Calculated properties

[r²SCAN] La2Ti2SiO9 (space group C2/m): electron Frohlich coupling = 7.51